Q: What does RPBE//r2SCAN+rVV10 give for the removal of one surface atom as GeO(g) on Ge(110), with one H on each top Ge atom, after adsorbing 8.8 O per nm² (1.36 nm² cell) (remark: not checked against measurements; an upper bound)?
A: The removal energy (at the easiest site found, with any ligands taken from the surface) is 2.63 eV.

Task: estimate the r2SCAN+rVV10 result for the removal of one surface atom as CO2(g) on diamond(111), with one H on each top C atom, after adsorbing 2.3 O per nm² (surface area of 0.88 nm² per cell) (remark: not checked against measurements; an upper bound).
Answer: removal energy (at the easiest site found, with any ligands taken from the surface) 3.49 eV

Task: estimate the r2SCAN+rVV10 result for the removal of one surface atom as SiCl2(g) on Cl-adsorbed Si(111) (θ = 15.6 Cl/nm², clean starting surface: 2×2 with adatoms and rest atoms) (surface area of 1.53 nm² per cell) (remark: not checked against measurements; a rebuilt layer, which a real surface needn't reach; an upper bound).
Answer: removal energy (at the easiest site found, with any ligands taken from the surface) 1.62 eV

Task: estimate the RPBE//r2SCAN+rVV10 result for the removal of one surface atom as SiCl4(g) on initially bare 4H-SiC(11-20), after adsorbing 11.2 Cl per nm² (1.07 nm² cell) (remark: not checked against measurements; a rebuilt layer, which a real surface needn't reach; an upper bound).
Answer: removal energy (at the easiest site found, with any ligands taken from the surface) 0.25 eV

Q: What does rev-vdW-DF2//r2SCAN+rVV10 give for the removal of one surface atom as GeH3(g) on Si0.5Ge0.5(100)-(2×1), each dimer atom carrying one H, after 4.9 HCl per nm² have adsorbed (surface area of 1.23 nm² per cell) (remark: not checked against measurements; a rebuilt layer, which a real surface needn't reach; an upper bound; one random arrangement of the alloy)?
A: The removal energy (at the easiest site found, with any ligands taken from the surface) is 2.71 eV.

Task: estimate the RPBE//r2SCAN+rVV10 result for the removal of one surface atom as Ti(g) on restructured C54 TiSi2(001) with 11.5 S nm⁻² adsorbed on the initially bare surface (surface area of 1.57 nm² per cell) (remark: not checked against measurements; a rebuilt layer, which a real surface needn't reach; an upper bound).
Answer: removal energy (at the easiest site found, with any ligands taken from the surface) 6.67 eV

Q: What does rev-vdW-DF2//r2SCAN+rVV10 give for the removal of one surface atom as NH3(g) on AlN(0001) with 75% of the surface Al atoms terminated by OH and 25% by H2O, after adsorption of 1.0 HCl/nm² (surface area of 1.00 nm² per cell) (remark: not checked against measurements; a rebuilt layer, which a real surface needn't reach; an upper bound; the polar slab has an unscreened field; the starting surface has a lower form)?
A: The removal energy (at the easiest site found, with any ligands taken from the surface) is 0.96 eV.

Q: What does rev-vdW-DF2//r2SCAN+rVV10 give for the removal of one surface atom as GaCl3(g) on amorphous InGaZnO4 with 3.4 HCl nm⁻² adsorbed on the clean surface (surface area of 1.16 nm² per cell) (remark: not checked against measurements; a rebuilt layer, which a real surface needn't reach; an upper bound; one patch of a glass that a learned potential made)?
A: The removal energy (at the easiest site found, with any ligands taken from the surface) is 4.88 eV.

Q: What does rev-vdW-DF2//r2SCAN+rVV10 give for the removal of one surface atom as H2O(g) on initially bare α-Al2O3(0001) slab carrying 2.9 adsorbed HF per nm² (surface area of 1.37 nm² per cell) (remark: not checked against measurements; an upper bound)?
A: The removal energy (at the easiest site found, with any ligands taken from the surface) is 2.63 eV.

Q: What does r2SCAN+rVV10 give for the removal of one surface atom as H2O(g) on fluorinated monoclinic HfO2(001), with 7.6 bridging F per nm², after adsorbing 5.7 HF per nm² (1.05 nm² cell) (remark: not checked against measurements; a rebuilt layer, which a real surface needn't reach; an upper bound; the starting surface has a lower form)?
A: The removal energy (at the easiest site found, with any ligands taken from the surface) is 1.20 eV.

Task: estimate the r2SCAN+rVV10 result for the removal of one surface atom as GaCl3(g) on GaN(0001) with 75% of the surface Ga atoms terminated by NH2 and 25% by NH3, after adsorption of 7.6 HCl/nm² (surface area of 1.05 nm² per cell) (remark: not checked against measurements; a rebuilt layer, which a real surface needn't reach; an upper bound; the polar slab has an unscreened field).
Answer: removal energy (at the easiest site found, with any ligands taken from the surface) 4.05 eV

Task: estimate the r2SCAN+rVV10 result for the removal of one surface atom as ZrI(g) on clean ZrN(100) surface after uptake of 9.5 I atoms/nm² (surface area of 0.84 nm² per cell) (remark: not checked against measurements; an upper bound).
Answer: removal energy (at the easiest site found, with any ligands taken from the surface) 6.90 eV

Q: What does r2SCAN+rVV10 give for the removal of one surface atom as Ag(g) on Br/Ag(111) with 3.5 Br atoms nm⁻² adsorbed on the originally clean surface (surface area of 0.86 nm² per cell) (remark: not checked against measurements; an upper bound)?
A: The removal energy (at the easiest site found, with any ligands taken from the surface) is 3.53 eV.

Task: estimate the RPBE//r2SCAN+rVV10 result for the removal of one surface atom as Mo(g) on initially bare Mo(211), after adsorbing 2.1 N per nm² (0.97 nm² cell) (remark: not checked against measurements; an upper bound; its electronic state is in doubt; r2SCAN+rVV10's magnetism here may be an artefact).
Answer: removal energy (at the easiest site found, with any ligands taken from the surface) 6.36 eV

Task: estimate the RPBE//r2SCAN+rVV10 result for the removal of one surface atom as H2O(g) on initially bare α-MoO3(010) slab carrying 10.8 adsorbed HCl per nm² (surface area of 1.29 nm² per cell) (remark: not checked against measurements; a rebuilt layer, which a real surface needn't reach; an upper bound; the slab may be too thin).
Answer: removal energy (at the easiest site found, with any ligands taken from the surface) 0.15 eV

Q: What does r2SCAN+rVV10 give for the removal of one surface atom as Ta(g) on initially bare cubic TaN(100), after replacing 5.2 N per nm² by 2 O each (0.77 nm² cell) (remark: not checked against measurements; a rebuilt layer, which a real surface needn't reach; an upper bound; r2SCAN+rVV10's magnetism here may be an artefact; the slab may be too thin; the starting surface has a lower form)?
A: The removal energy (at the easiest site found, with any ligands taken from the surface) is 12.20 eV.